Sr2MgSbAs [Cmc21] | PBEsol (remark: doubtful) | average ε∞ 9.619 | orientationally averaged refractive index in the long-wavelength limit 3.102